Relaxed structures from a DFT study of interstitial Zn at the Al core of the 30° Shockley partial in AlP (F-43m)

They can include metastable forms and reference structures, such as a clean host or a free molecule. Learned potentials proposed many of the starting structures, and made any amorphous part.

The defect in the dipole's cell (Al288P288Zn), relaxed in r2SCAN:
577
Lattice="20.7067 -18.9869 0.9243 19.6401 18.9869 -0.847 0 0 15.4947" pbc="T T T"
P 12.067 9.085 -0.365
Al 27.744 9.868 -0.305
P 16.6 5.922 -0.201
P 23.324 5.911 -0.174
Al 18.843 6.703 -0.171
Al 25.555 6.693 -0.229
P 18.816 9.073 -0.183
P 25.522 9.065 -0.23
Al 14.32 9.868 -0.248
Al 21.055 9.858 -0.178
P 14.345 12.243 -0.222
Al 23.287 13.017 -0.172
Al 23.397 3.541 -0.12
P 21.056 12.23 -0.142
Al 16.596 13.029 -0.148
P 16.661 15.401 -0.058
P 23.309 15.389 -0.097
Al 14.694 0.403 0.036
Al 21.283 0.384 0.022
Al 18.91 16.207 -0.039
P 12.532 -0.445 0.126
Al 25.95 -2.758 0.212
Al 12.556 -2.82 0.273
P 28.298 -6.701 0.366
P 30.557 -3.456 0.353
Al 10.361 -6.081 0.45
Al 30.542 -5.857 0.453
P 10.397 -3.755 0.455
P 8.102 -6.762 0.572
Al 5.883 -2.793 0.684
Al 32.832 -2.726 0.803
P 5.934 -0.41 0.817
Al 3.776 0.429 0.924
P 39.81 -0.405 1.029
Al 37.589 0.396 1.094
P 33.048 -0.377 1.247
P 4.088 2.785 1.162
Al 6.364 3.555 1.225
P 6.42 5.926 1.325
Al 33.329 3.621 1.443
P 33.357 5.982 1.461
Al 8.681 6.69 1.498
Al 10.942 9.904 1.549
P 9.254 -0.593 1.614
P 11.03 2.716 1.607
P 31.104 2.953 1.638
P 13.215 5.919 1.645
Al 28.889 6.753 1.594
P 28.872 9.114 1.614
Al 13.27 3.548 1.719
P 26.68 5.917 1.7
Al 15.464 6.706 1.723
P 15.449 9.078 1.7
Al 24.405 9.853 1.714
P 24.398 12.224 1.748
P 17.797 2.759 1.821
P 24.521 2.754 1.819
Al 20.035 3.545 1.83
Al 26.747 3.541 1.751
P 19.967 5.914 1.773
Al 22.203 6.699 1.761
P 22.172 9.07 1.754
Al 17.695 9.864 1.753
P 17.711 12.236 1.789
Al 19.95 13.027 1.805
P 29.021 -0.421 1.868
Al 24.66 0.384 1.919
P 20.004 15.401 1.889
Al 22.24 16.205 1.866
P 15.72 -0.399 2.026
P 22.431 -0.406 1.959
Al 11.359 0.386 1.98
Al 17.943 0.394 1.977
P 18.087 -16.215 2.13
Al 20.321 -15.417 2.091
P 20.329 -3.559 2.101
Al 15.852 -2.769 2.132
Al 22.565 -2.772 2.102
P 20.391 -13.044 2.168
Al 22.631 -12.255 2.175
Al 15.941 -12.234 2.228
P 22.656 -9.881 2.201
Al 18.176 -9.084 2.206
Al 24.9 -9.095 2.243
P 18.154 -6.714 2.188
P 24.894 -6.722 2.213
Al 20.388 -5.928 2.17
P 13.634 -3.572 2.231
P 27.099 -3.557 2.185
Al 29.34 -2.732 2.236
P 15.945 -9.866 2.252
Al 13.676 -5.945 2.27
Al 27.138 -5.926 2.279
Al 9.226 -2.898 2.305
Al 31.075 0.658 2.255
P 29.41 -9.908 2.379
Al 11.47 -9.112 2.379
P 11.456 -6.748 2.411
P 31.668 -6.691 2.42
Al 6.983 -5.979 2.518
Al 33.929 -5.936 2.631
P 6.999 -3.613 2.571
Al 7.245 0.397 2.626
P 33.985 -3.562 2.721
Al 36.256 -2.782 2.812
P 2.752 -0.405 2.871
Al 0.54 0.404 2.927
P 36.493 -0.418 3.021
P 7.544 2.719 3.146
Al 34.282 0.365 3.16
P 34.406 2.757 3.338
Al 32.239 6.746 3.416
Al 9.826 3.464 3.48
P 9.82 5.858 3.462
P 29.987 6.048 3.539
P 12.066 9.082 3.508
Al 30.03 3.705 3.592
Al 12.064 6.694 3.561
Al 25.557 6.708 3.638
P 25.527 9.079 3.64
Al 14.319 9.868 3.627
Al 27.752 9.884 3.562
P 14.405 2.754 3.694
P 27.859 2.759 3.69
Al 16.656 3.543 3.74
Al 23.392 3.545 3.745
P 16.595 5.914 3.673
P 23.327 5.916 3.695
Al 18.839 6.7 3.703
P 18.818 9.072 3.69
Al 21.057 9.862 3.695
P 14.341 12.244 3.653
P 21.068 12.236 3.73
Al 16.591 13.027 3.729
Al 23.302 13.028 3.7
Al 27.962 0.37 3.827
P 21.164 2.756 3.773
P 16.649 15.399 3.823
P 23.359 15.407 3.774
Al 18.896 16.202 3.839
P 19.087 -0.404 3.905
P 25.739 -0.405 3.895
Al 14.537 0.393 3.929
Al 21.305 0.388 3.882
P 21.433 -16.209 4.022
Al 23.68 -15.412 4.03
Al 19.205 -2.771 4.029
P 12.277 -0.409 4.046
Al 16.984 -15.421 4.089
P 23.752 -13.04 4.115
Al 19.275 -12.251 4.114
P 19.292 -9.877 4.14
Al 21.53 -9.09 4.135
P 21.514 -6.718 4.115
Al 17.034 -5.932 4.127
Al 23.756 -5.933 4.137
P 16.98 -3.563 4.063
P 23.701 -3.564 4.06
Al 25.942 -2.765 4.091
P 17.043 -13.043 4.151
Al 26.002 -12.254 4.177
P 26.036 -9.877 4.192
Al 14.828 -9.091 4.2
P 14.808 -6.724 4.191
P 28.3 -6.697 4.24
P 30.578 -3.461 4.233
Al 12.492 -2.775 4.152
P 12.603 -9.883 4.287
Al 28.287 -9.085 4.293
Al 10.307 -5.919 4.331
Al 30.548 -5.86 4.329
P 10.258 -3.511 4.343
P 8.095 -6.736 4.443
Al 5.958 -2.79 4.552
P 6.228 -0.413 4.643
Al 32.869 -2.749 4.664
Al 3.962 0.396 4.77
Al 31.126 0.651 4.824
P 39.766 -0.41 4.918
Al 37.556 0.398 4.99
P 4.12 2.766 5.027
P 33.197 -0.428 5.104
Al 6.383 3.543 5.082
P 6.429 5.919 5.187
Al 33.343 3.624 5.294
P 33.361 5.985 5.337
Al 8.685 6.689 5.365
Al 10.943 9.9 5.423
P 10.984 2.685 5.507
P 31.135 2.912 5.485
P 13.204 5.9 5.523
Al 28.87 6.783 5.483
P 28.864 9.138 5.493
Al 13.246 3.523 5.603
Al 26.718 3.559 5.604
P 19.968 5.914 5.644
P 26.666 5.932 5.572
Al 15.457 6.696 5.596
Al 22.203 6.699 5.632
P 15.446 9.07 5.572
P 22.171 9.069 5.627
Al 17.694 9.858 5.625
Al 24.403 9.851 5.588
P 24.393 12.22 5.626
P 17.801 2.76 5.69
P 24.499 2.759 5.689
Al 20.037 3.545 5.7
P 17.713 12.231 5.66
Al 19.953 13.026 5.675
Al 22.246 16.209 5.726
P 15.737 -0.405 5.835
P 22.396 -0.41 5.843
P 29.172 -0.36 5.757
Al 17.953 0.393 5.816
Al 24.61 0.389 5.807
P 20.01 15.399 5.755
P 18.089 -16.214 6.01
Al 20.321 -15.413 5.97
P 20.391 -13.04 6.043
Al 20.386 -5.93 6.047
P 20.324 -3.561 5.981
Al 15.852 -2.773 5.987
Al 22.558 -2.775 5.978
Al 15.946 -12.232 6.103
Al 22.63 -12.245 6.051
P 15.945 -9.864 6.131
P 22.658 -9.873 6.075
Al 18.176 -9.084 6.082
Al 24.904 -9.087 6.118
P 18.151 -6.714 6.068
P 24.901 -6.712 6.087
Al 13.68 -5.949 6.126
P 13.636 -3.579 6.062
P 27.119 -3.537 6.058
Al 29.365 -2.699 6.102
Al 11.236 0.375 6.066
Al 11.469 -9.111 6.221
P 11.458 -6.75 6.215
Al 27.148 -5.912 6.154
P 29.411 -9.91 6.25
P 31.669 -6.697 6.296
Al 6.977 -5.989 6.404
Al 9.197 -2.893 6.407
Al 33.928 -5.939 6.512
P 6.976 -3.628 6.484
P 33.978 -3.567 6.612
Al 36.245 -2.777 6.694
P 2.78 -0.399 6.677
Al 7.119 0.419 6.716
Al 0.563 0.403 6.761
P 36.446 -0.408 6.921
P 7.505 2.755 7.043
P 9.207 -0.583 7.085
Al 34.231 0.412 7.051
P 34.407 2.785 7.21
P 9.812 5.871 7.338
Al 32.231 6.759 7.287
Al 9.802 3.482 7.368
Al 29.996 3.655 7.392
P 29.991 6.015 7.395
Al 12.062 6.695 7.435
P 12.068 9.081 7.381
Al 27.738 9.879 7.443
P 27.816 2.788 7.544
P 16.601 5.922 7.546
Al 25.546 6.702 7.517
P 25.518 9.072 7.517
Al 14.321 9.864 7.5
P 14.348 12.239 7.526
Al 27.964 0.422 7.617
P 14.431 2.758 7.564
Al 23.384 3.546 7.623
Al 16.669 3.555 7.611
P 23.317 5.915 7.572
Al 18.844 6.703 7.577
P 18.817 9.072 7.565
Al 21.056 9.857 7.569
P 21.057 12.229 7.606
Al 16.598 13.027 7.6
Al 23.288 13.016 7.576
P 25.75 -0.396 7.739
P 21.155 2.754 7.651
P 16.664 15.399 7.69
P 23.31 15.388 7.651
Al 18.913 16.205 7.709
P 19.044 -0.402 7.785
Al 14.695 0.403 7.783
Al 21.269 0.385 7.763
P 21.444 -16.211 7.891
Al 23.69 -15.414 7.893
P 16.96 -3.558 7.939
P 23.706 -3.56 7.931
Al 19.189 -2.77 7.904
P 12.532 -0.444 7.873
Al 16.989 -15.416 7.965
P 17.045 -13.04 8.027
P 23.756 -13.042 7.98
Al 26.008 -12.264 8.044
Al 19.277 -12.25 7.989
P 19.295 -9.877 8.014
Al 21.532 -9.089 8.01
P 21.517 -6.717 7.988
Al 17.022 -5.929 8.002
Al 23.759 -5.93 8.01
Al 12.557 -2.819 8.02
Al 25.946 -2.757 7.958
P 26.036 -9.885 8.064
Al 14.817 -9.085 8.075
P 14.791 -6.715 8.067
P 28.296 -6.704 8.114
P 30.564 -3.475 8.105
P 12.583 -9.859 8.16
Al 28.286 -9.091 8.165
Al 10.36 -6.079 8.198
Al 30.543 -5.869 8.202
P 10.397 -3.753 8.202
P 8.099 -6.753 8.32
Al 5.884 -2.794 8.432
Al 32.835 -2.729 8.538
P 5.935 -0.41 8.567
Al 3.778 0.429 8.674
P 39.815 -0.407 8.779
Al 37.594 0.394 8.845
P 33.021 -0.374 8.925
P 4.089 2.784 8.912
Al 6.364 3.554 8.974
P 6.42 5.925 9.073
Al 33.317 3.616 9.161
P 33.351 5.979 9.204
Al 8.681 6.688 9.246
P 31.087 2.93 9.295
Al 28.874 6.774 9.343
Al 10.943 9.897 9.297
P 9.255 -0.592 9.362
P 11.03 2.716 9.355
P 13.216 5.919 9.393
P 26.668 5.931 9.447
P 15.45 9.078 9.449
P 28.866 9.131 9.363
P 29.002 -0.422 9.549
Al 13.271 3.548 9.467
Al 26.721 3.557 9.495
P 19.966 5.914 9.522
Al 15.465 6.705 9.471
Al 22.202 6.699 9.512
P 22.172 9.07 9.503
Al 17.696 9.863 9.501
Al 24.405 9.854 9.465
P 17.711 12.235 9.538
P 24.398 12.225 9.497
P 17.797 2.759 9.57
P 24.502 2.76 9.564
Al 20.034 3.545 9.58
Al 19.951 13.026 9.553
P 20.004 15.4 9.639
Al 22.24 16.204 9.615
P 22.403 -0.41 9.702
Al 11.36 0.386 9.728
Al 17.942 0.394 9.726
Al 24.619 0.391 9.664
Al 20.328 -15.417 9.842
P 20.324 -3.562 9.847
Al 22.559 -2.775 9.849
P 15.72 -0.399 9.774
Al 31.063 0.647 9.843
P 18.097 -16.217 9.882
P 20.393 -13.044 9.917
Al 22.633 -12.254 9.923
P 22.656 -9.881 9.949
P 18.151 -6.716 9.935
Al 20.385 -5.931 9.917
P 27.094 -3.556 9.932
Al 15.852 -2.768 9.88
Al 15.938 -12.237 9.974
P 15.942 -9.869 9.998
Al 18.174 -9.086 9.953
Al 24.901 -9.095 9.99
P 24.893 -6.722 9.961
Al 13.676 -5.944 10.018
Al 27.138 -5.927 10.027
P 13.634 -3.571 9.979
Al 29.333 -2.731 9.967
P 29.41 -9.91 10.126
Al 11.469 -9.108 10.127
Al 9.226 -2.898 10.054
P 11.455 -6.746 10.159
P 31.671 -6.702 10.167
Al 6.982 -5.978 10.27
P 7 -3.613 10.32
Al 33.93 -5.938 10.376
Al 7.246 0.397 10.375
P 33.984 -3.565 10.463
Al 36.253 -2.782 10.556
P 2.751 -0.406 10.621
Al 0.538 0.403 10.678
P 36.463 -0.415 10.756
Al 34.239 0.362 10.857
P 7.545 2.719 10.895
P 34.391 2.753 11.063
Al 9.826 3.464 11.228
Al 30.015 3.698 11.244
P 9.82 5.858 11.21
Al 32.235 6.742 11.161
P 29.983 6.042 11.27
Al 12.065 6.694 11.309
P 12.067 9.081 11.258
Al 27.752 9.883 11.318
P 14.406 2.754 11.443
P 27.846 2.757 11.414
P 16.595 5.913 11.422
P 23.327 5.917 11.447
Al 25.557 6.709 11.393
P 18.818 9.072 11.439
P 25.527 9.08 11.392
Al 14.318 9.87 11.375
Al 21.057 9.861 11.444
P 14.339 12.247 11.402
Al 23.303 13.028 11.449
Al 27.911 0.364 11.482
P 21.164 2.755 11.525
Al 16.657 3.543 11.49
Al 23.392 3.546 11.501
Al 18.84 6.7 11.453
P 21.068 12.236 11.479
Al 16.589 13.029 11.476
P 23.359 15.406 11.523
P 25.701 -0.408 11.625
Al 21.304 0.387 11.638
P 16.644 15.401 11.57
Al 18.892 16.203 11.586
P 19.085 -0.405 11.656
Al 14.538 0.393 11.679
P 21.433 -16.21 11.775
Al 16.972 -15.426 11.828
Al 23.68 -15.413 11.781
P 16.979 -3.565 11.811
P 23.696 -3.566 11.806
Al 19.204 -2.773 11.778
Al 25.936 -2.764 11.836
P 12.278 -0.409 11.794
P 17.037 -13.047 11.897
P 23.752 -13.041 11.863
Al 19.27 -12.254 11.86
Al 26.002 -12.255 11.925
P 19.289 -9.88 11.887
P 26.035 -9.879 11.939
Al 14.826 -9.094 11.947
Al 21.527 -9.092 11.882
P 14.807 -6.726 11.938
P 21.511 -6.72 11.862
Al 17.033 -5.934 11.875
Al 23.753 -5.935 11.884
Al 12.493 -2.775 11.9
P 12.601 -9.886 12.033
Al 28.286 -9.087 12.04
P 28.298 -6.7 11.987
P 30.578 -3.472 11.962
Al 10.307 -5.92 12.08
Al 30.547 -5.868 12.07
P 10.258 -3.511 12.091
P 8.095 -6.736 12.195
Al 5.959 -2.79 12.301
Al 32.863 -2.751 12.404
P 6.228 -0.414 12.392
Al 31.103 0.634 12.411
Al 3.962 0.396 12.518
P 39.747 -0.407 12.662
Al 37.53 0.397 12.73
P 33.169 -0.423 12.828
P 4.121 2.766 12.776
Al 6.383 3.543 12.83
P 6.429 5.919 12.935
Al 33.327 3.613 13.017
P 31.11 2.904 13.148
P 33.354 5.975 13.081
Al 8.685 6.689 13.112
Al 28.883 6.76 13.234
P 28.869 9.119 13.241
Al 10.942 9.903 13.171
P 10.985 2.685 13.255
P 13.203 5.901 13.271
P 26.674 5.922 13.32
Al 15.456 6.697 13.344
P 15.446 9.072 13.32
Al 24.404 9.849 13.339
P 29.12 -0.401 13.379
P 17.803 2.759 13.44
P 24.512 2.756 13.44
Al 13.246 3.523 13.351
Al 26.736 3.547 13.354
P 19.969 5.913 13.394
Al 22.204 6.697 13.384
P 22.171 9.068 13.376
Al 17.693 9.86 13.373
P 17.711 12.233 13.407
P 24.393 12.218 13.375
Al 19.952 13.027 13.422
Al 20.039 3.544 13.453
P 20.008 15.401 13.501
Al 22.244 16.21 13.472
P 15.738 -0.406 13.585
P 22.407 -0.41 13.596
Al 17.955 0.393 13.568
Al 24.626 0.387 13.567
Al 20.309 -15.416 13.717
P 20.325 -3.562 13.729
Al 15.853 -2.774 13.736
Al 22.56 -2.775 13.727
P 18.071 -16.216 13.756
P 20.385 -13.043 13.79
Al 15.939 -12.238 13.849
Al 22.626 -12.248 13.798
P 22.655 -9.876 13.822
Al 18.173 -9.086 13.83
P 18.15 -6.716 13.815
P 24.898 -6.716 13.834
Al 20.385 -5.931 13.794
P 13.636 -3.581 13.81
P 27.109 -3.544 13.801
Al 29.352 -2.722 13.819
Al 11.236 0.375 13.813
P 15.942 -9.869 13.878
Al 24.901 -9.09 13.866
Al 13.68 -5.951 13.874
Al 27.144 -5.918 13.901
P 29.411 -9.909 13.997
Al 11.47 -9.117 13.969
P 11.458 -6.755 13.963
P 31.667 -6.693 14.044
Al 6.978 -5.991 14.154
P 6.977 -3.629 14.233
Al 9.197 -2.893 14.155
Al 33.925 -5.932 14.259
P 33.971 -3.557 14.361
Al 36.24 -2.775 14.442
P 2.773 -0.398 14.422
Al 0.554 0.404 14.503
Al 7.12 0.419 14.463
P 36.424 -0.405 14.669
P 9.207 -0.583 14.832
Al 34.202 0.408 14.804
P 7.506 2.755 14.791
P 34.37 2.782 14.956
Al 32.234 6.752 15.035
Zn 30.967 0.795 15.108
Al 9.802 3.483 15.116
P 9.812 5.872 15.086
P 30.007 5.977 15.142
Al 30.035 3.601 15.155
Al 12.061 6.698 15.182
P 14.43 2.758 15.312
P 27.845 2.766 15.29
Al 28.043 0.405 15.357
P 21.165 2.753 15.4
Al 16.668 3.556 15.358
P 19.053 -0.401 15.536
P 25.799 -0.396 15.487
P 21.438 -16.211 15.635
Al 23.686 -15.414 15.639
Al 16.964 -15.423 15.711
P 23.754 -13.042 15.727
Al 19.271 -12.253 15.736
P 21.518 -6.718 15.736
Al 17.023 -5.929 15.75
P 16.962 -3.557 15.687
P 23.709 -3.56 15.679
Al 19.192 -2.769 15.652
P 17.038 -13.046 15.773
Al 26.007 -12.264 15.791
P 19.292 -9.88 15.761
P 26.037 -9.885 15.811
Al 14.817 -9.088 15.822
Al 21.53 -9.09 15.758
P 14.791 -6.717 15.815
Al 23.759 -5.93 15.757
P 12.585 -9.865 15.908
Al 28.287 -9.089 15.912
